Simulation summary

| crystal | space group | experiment | theory | density [g/cm^3] | decomposition energy ΔEd (compound minus competing phases) [meV atom⁻¹] | E_coh [eV atom⁻¹] |
|---|---|---|---|---|---|---|
| AuBr | No. 138 | AuBr (phase not stated): cohesive energy 494 kJ/mol, or 2.56 eV per atom (heats of formation); AuBr (tetragonal): density 8.2 g/cm³ (298 K) | r2SCAN+rVV10 | 8.45 | 8 | 2.75 |
| YbClF | No. 129 | - | DFT (PBE) | 7.02 | -15 | 4.42 |